r²SCAN on r²SCAN+rVV10 geometries gives an As atom (bonded to 2 H and C) of gaseous (tert-butyl)arsine (AsH2(tBu)) (molecule in vacuo) an As Bader charge (ground state) of 0.68 e and a final-state Bader charge of As, including the core-hole charge of 0.54 e.

PBEsol ΔSCF on r²SCAN+rVV10 geometries predicts that a C atom (in C5H9N2, which has no bond to the surface; bonded to H and 2 N) of reacted 1,3-dimethylimidazol-2-ylidene (turned into C5H9N2 (with H from the slab, with no bond to the surface)) on amorphous SiO2 with 4.1 OH groups/nm² (adsorption density 0.69 nm⁻²) (remark: not checked against measurements; one small patch, and a learned potential made the glass; the surface is metastable, as it has a lower form; other products may be lower) has a core-level C 1s binding-energy shift (relative to C bonded to 2 N in gaseous IMe) of 2.77 eV.

PBE0-D3(BJ) on r²SCAN+rVV10 geometries predicts that the reaction Si-C + H2 → Si-H + H-C of one molecule with one Si-C bond in amorphous SiBCN (hydrogen content 8 at.%, cell composition Si28B24N54C8H10) (cleavage of one 1.82 Å bond selected for a low-lying TS, attacked Si coordinated to 3 N and 1 C, departing C to 1 B and 2 Si at 106° and 133° relative to the cleaved bond) (remark: the glass is a bond-switching model; this glass's gap and easiest reactions may be those of defects; the attacked bond doesn't fully break) has a calculated zone-centre energy gap of the cell at the reaction's saddle point of 3.71 eV and a calculated zone-center band gap of the reacted supercell of 4.23 eV.

r²SCAN-D4//ωB97X-D3(BJ) gives the gas-phase dissociative electron attachment e⁻ + RhCp2 → RhCp + Cp⁻ (remark: not checked against measurements) a thermochemical threshold at 0 K of 2.16 eV.

rev-vdW-DF2 gives Ag in place of one Mo atom 3.1 Å below the Si-terminated tetragonal MoSi2(112) surface a signed vertical distance of Ag above the clean slab's top atoms of -3.15 Å, an off-centre displacement of the silver atom of 0.08 Å, a shortest d(Ag–Si) of 2.60 Å, a shortest d(Ag–Mo) of 3.15 Å, a Bader effective charge of Ag of -0.36 e and a max. host atom displacement of 0.31 Å.

HSE06 on r²SCAN geometries predicts that a Ga atom (bonded to 4 O; 2.39 Å from the defect) at interstitial H (charge -1; as a hydroxyl; nearest metals Ga at 2.4 Å, In at 2.8 Å, In at 3.0 Å, In at 3.1 Å and In at 3.1 Å) in a-InGaZnO (In:Ga:Zn = 10:1:1) (remark: such values missed their lab check; a learned potential made the glass; metals trap two of the electrons, and in HSE06 such forms are almost never as stable as charge +1; includes a lasting rearrangement of the glass) has a ⁷¹Ga C_Q of 12.4 MHz.

rev-vdW-DF2 predicts that an ordered monolayer of the alkyne C8H6 (R-C≡CH → RCC* + ½ H2, R = phenyl) on pristine (110) facet of W (coverage 4.04 molecules nm⁻², 2 per surface cell) (remark: this kind of calculation missed its lab check; such tilts were far too large) has a mean polar angle of the tail axes w.r.t. the surface normal of 20.5 °.

RPBE predicts that HCl adsorbed on bare Co(0001) (coverage 1.19 per nm², reacted: split into Cl (on Co) and H (on Co), 1 Cl-H bond opened) (remark: the same calculation in r2SCAN+rVV10 missed its lab check; other products may be lower) has a reactive chemisorption energy, gas-phase reference (negative = exothermic) of -1.44 eV.

r²SCAN-D4/SMD//B3LYP-D4 predicts that the reaction of HF(aq) with the low-k SiOCH model cluster SiF3-CH3 that cleaves the Si–C bond (extra explicit waters: 2, etchant: 1 M, mechanism: associative) (remark: this method missed its lab check) has a Gibbs free energy of the reactant complex relative to the separated reactants at 25 °C of 27.2 kJ/mol, a Gibbs energy of activation for TS1 measured from the separated reactants (Si-F formation and H transfer, 25 °C) of 34.6 kJ/mol, a Gibbs energy of the addition intermediate at 25 °C measured from the isolated reactants of 30.3 kJ/mol, a Gibbs energy of the second transition state relative to the separated reactants (Si-O forms, Si-C breaks and 2 H transfers, 25 °C) of 122.7 kJ/mol and a relative Gibbs energy of the post-reaction complex (25 °C, separated reactants as zero) of -74.0 kJ/mol.

HSE06-D3(BJ)//r²SCAN+rVV10 gives the etch step (*Si)2(*SiF)Si• + IF5(g) → (*Si)2(*SiF)SiF + IF4(g) (the dangling bond taking F from IF5) on F-terminated Si(100)-(2×1), one F per dimer atom (surface unit cell of 1.18 nm²) (remark: not checked against measurements) an initial-state adsorption energy E_ads (negative values indicate binding) of -0.52 eV, a ΔE_rxn (separated reactants → separated products) of -1.69 eV, a reaction energy to the adsorbed products, referenced to the separated reactants, excluding desorption of -2.03 eV and an energy of the desorbed gaseous product relative to its adsorbed state of 0.34 eV.

DFT (r2SCAN) gives the Ta-terminated rock-salt TaN(111) / bcc Mo(110) junction (stack order bottom → top, 5:6 coincidence-lattice match, strained by at most 0.7%, twist angle 19° between consecutive crystals' close-packed rows) (remark: this method missed its lab check; an idealized interface) a work of adhesion between TaN (bottom) and Mo (top) of 5.21 J/m2.

RPBE at r²SCAN's lattice gives N on the O site adjacent to Ge on the Y site in cubic yttrium(III) oxide (charge state +4, C1 symmetry) a mean separation of the defect's nitrogen atom from 2 neighbouring oxygen atoms of 1.475 Å.

ωB97M-V//ωB97X-D3(BJ) gives formation of the GeCl3⁻ product ion from gas-phase Ge(GeH3)Cl3⁻ by GeH3 loss (remark: not checked against measurements) a dissociation energy at 0 K of 0.42 eV.

hybrid DFT (HSE06) gives orthorhombic Nb4V2Si5 (space group Ibam) (DFT-r2SCAN optimised structure, c0 < a0 < b0) a ρ₀λ product along a (constant mean free path approximation) of 18.2 ×10⁻¹⁶ Ω m², a ρ₀λ product along b (constant mean free path approximation) of 32.1 ×10⁻¹⁶ Ω m², a (ρ₀λ)_c, constant mean free path of 15.5 ×10⁻¹⁶ Ω m² and a ρλ product (constant mean free path, from the direction-averaged conductivity) of 19.9 ×10⁻¹⁶ Ω m².

r²SCAN+rVV10 predicts that the reaction Al(Me2amd)* + F* + H(Me2amd)(g) → Al(Me2amd)2* + HF(g) (Me2amd = N,N'-dimethylacetamidinate) at the added Al atom (originally bonded to 5 F) on defective α-AlF3(01-12) surface with one AlF3 added as an ad-unit (surface unit cell of 1.92 nm²) (remark: not checked against measurements; a state may be metastable) has an energy change on ligand uptake of -0.16 eV.

r²SCAN+rVV10 gives a C atom (bonded to 2 H and 2 C; one of 2 alike) of intact adsorbed (benzene)(1,3-cyclohexadiene)ruthenium on pristine molybdenum (110) substrate (adsorption density 0.89 nm⁻²) (remark: partly dissociated, with a bond stretched by over 18%) a min. C-H bond distance of 1.09 Å, a longest C–H bond of 1.10 Å, a minimum C–C bond length of 1.52 Å, a longest C–C bond length of 1.54 Å and a perpendicular height above the outermost heavy atom of the adsorbate-free substrate of 4.6 Å.

transition-state theory on optB88-vdW//r²SCAN+rVV10 gives butylphosphonic acid adsorbed on TiN(100) (clean surface) (at a gas pressure of 10 Pa, in a 1.16 nm² simulation cell) (remark: not checked against measurements; the adsorbed molecule has all but reacted) a log10 of the equilibrium fractional coverage by the intact molecule at 250 °C, ignoring reactions of -2.4.

RPBE//rev-vdW-DF2 predicts that the elementary step CH2CH* + * → CH2* + CH* on Ru(10-15) has a barrier height from the adsorbed reactant to the transition state of 0.90 eV.

HSE06 on r²SCAN geometries predicts that an In atom (bonded to 7 O at 2.18 to 2.64 Å) in am-In2O3 (pristine, quenched model 2) (remark: such values missed their lab check, which had only other elements; a learned potential made the glass) has a ¹¹⁵In NMR quadrupolar coupling parameter C_Q of 128 MHz.

ωB97M-V//ωB97X-D3(BJ) gives the gas-phase dissociative electron attachment e⁻ + Me2SO → CH3S(O)CH2 + H⁻ (parent molecule: dimethyl sulfoxide) (remark: not checked against measurements) a thermochemical threshold at 0 K of 3.56 eV.

ωB97M-V//ωB97X-D3(BJ) gives the gas-phase abstraction Ru(C2H5)Cp(CO)2 + NH2 → Ru(C2H4)Cp(CO)2 + NH3 (remark: this method missed its lab check on activation energies) a H(TS) − H(separated reactants) at 298 K on the doublet (S = 1/2) surface of 23.8 kJ/mol.

a collision-limit estimate on r²SCAN-D4//PBE0-D3(BJ) with Lindemann falloff predicts that the gas-phase reaction SiH3OCH(CH2N(CH3)2)(CH3) → SiH3OCH(CH2NCH3)(CH3) + CH3 (remark: not checked against measurements) has an upper bound on the rate constant as log10(k/s⁻¹), 300 °C, 100 Pa N2 of -6.5.

DFT (r2SCAN) gives interstitial N diffusion in tetragonal titanium trialuminide (space group I4/mmm) (at the top of the highest barrier on the 3D diffusion pathway, 3 Al and 1 Ti neighboring N) a lower local-mode energy ħω_⊥ of nitrogen transverse to the path (frozen host) of 42 meV and a ħω of N (stiffer of two modes perpendicular to the path, fixed host) of 93 meV.

HSE06 (relaxed in HSE06) predicts that F on O's site in amorphous Ga-Zn oxide (Ga:Zn = 1:5) (mean over sites) (remark: a learned potential made the glass; not checked against measurements) has an energy of the oxygen vacancy filling reaction with half a molecule of F2 (defect charge 0 unfilled and +1 filled, Fermi level at the conduction band minimum, negative if favoured) of -3.90 eV and an energy of the oxygen vacancy filling reaction with half a molecule of F2 (defect charge +2 unfilled and +1 filled, Fermi level at the conduction band minimum, negative if favoured) of -4.81 eV.

PBE0-D3(BJ)//ωB97X-D3(BJ) gives the gas-phase dissociation ZrCl2(OMe)2 → ZrCl(OMe)2 + Cl (remark: not checked against measurements) a D_0 of 5.05 eV.

ωB97X-D3(BJ) predicts that gaseous Ge(OH)⁻ (triplet, anion of: hydroxogermanium) has a zero point energy (ZPE) of 0.322 eV.

RPBE//rev-vdW-DF2 predicts that the reaction SiHCl3* → SiHCl2* + Cl* on Si-terminated TaSi2(10-12) (remark: a lower path, on which other bonds change too, may exist; the reactant is unbound in this method, so this means little) has a barrier height from the adsorbed reactant to the transition state of 0.64 eV.

r²SCAN+rVV10 gives MeSO3H adsorbed on hydroxylated anatase TiO2(001), with 4.7 terminal OH per nm² (molecular adsorption, coverage 0.78 nm⁻²) (remark: not checked against measurements; the real surface's reconstruction is left out; at best metastable, as a reacted form is lower in r2SCAN+rVV10) an electronic adsorption energy ΔE_ads, exothermic negative of -1.03 eV.

DFT (r2SCAN) predicts that a free-standing 0.75 nm thick (101) film of CuAl2 (space group I4/mcm) (12 atomic layers, both faces Al-terminated and cut 0.34 Å above the next Cu layer, with 4.3 H atoms/nm² adsorbed in an ordered layer on the top face) has an optimized spacing between layers 1 and 2, counted from the top surface of 0.148 Å, an optimized spacing between layers 2 and 3, counted from the top surface of 0.570 Å and an optimized spacing between layers 3 and 4, counted from the top surface of 1.092 Å.

HSE06 on r²SCAN geometries gives a Zn atom (bonded to 4 O; 3.76 Å from the defect) at interstitial H (charge +1; as a hydroxyl; nearest metals Zn at 2.4 Å, Zn at 2.4 Å, Zn at 2.4 Å, In at 2.5 Å and In at 2.7 Å) in a-In-Zn-O (cation ratio In:Zn = 1:3) (remark: such values missed their lab check; a learned potential made the glass) an electric quadrupole interaction constant C_Q(⁶⁷Zn) of -18.2 MHz.

r²SCAN-D4//ωB97X-D3(BJ) predicts that electron attachment to an isolated SnF3(OH) molecule with dissociation into neutral SnF3 and the OH⁻ anion (remark: not checked against measurements) has a thermochemical threshold at 0 K of 1.85 eV.

B2GP-PLYP-D3(BJ)//ωB97X-D3(BJ) predicts that the gas-phase dissociative ionization e⁻ + EtOH → CH2OH + CH3⁺ + 2 e⁻ (parent molecule: ethanol) (remark: this method's mean absolute error is over its lab check's limit) has a thermochemical threshold at 0 K of 13.35 eV.